First-principles data

H-covered Si(001)-2×1, strained by −1.5% in its plane, reaction Ge2H6(g) + H* → GeH3* + GeH4(g) (exchange with a surface group; the molecule's Ge atom gives one of its own H atoms to the leaving group, and takes the surface's) at a surface Si atom, 2.29 nm² cell
functional: transition-state theory on RPBE//r2SCAN+rVV10
remark: not checked against measurements
log10 r (r in s⁻¹ per free site), from the gas phase at 1 Torr and 400 °C: -11.1
log10 r (r in s⁻¹ per free site), from the gas phase at 1 Torr and 600 °C: -7.9
log10 r (r in s⁻¹ per free site), from the gas phase at 1 Torr and 800 °C: -5.8
log10 r (r in s⁻¹ per free site), from the gas phase at 1 Torr and 1000 °C: -4.4

hydroxylated (101) face of α-cristobalite (SiO$_{2}$) bearing 4.9 Q³ silanols per nm², etch step (*O)Si(OH)3 + H3PO4(g) → *OH + Si(OH)3(OPO(OH)2)(g) (H3PO4 breaking the last Si-O back bond; once the site has reacted with 2 H2O), simulation cell of 1.63 nm²
functional: transition-state theory on HSE06-D3(BJ)//r2SCAN+rVV10 with a ωB97M-V cluster correction
remark: r2SCAN+rVV10 missed its lab check on barriers
log₁₀ of the barrier-crossing rate (s⁻¹ per free site) from the gas phase at 250 °C and 1 Torr: -6.9
log₁₀ of the barrier-crossing rate (s⁻¹ per free site) from the gas phase at 600 °C and 1 Torr: -4.5
decadic logarithm of the barrier-crossing rate constant in s⁻¹ from the adsorbed state at 25 °C: -20.2
decadic logarithm of the barrier-crossing rate constant in s⁻¹ from the adsorbed state at 250 °C: -6.3
decadic logarithm of the barrier-crossing rate constant in s⁻¹ from the adsorbed state at 600 °C: 1.0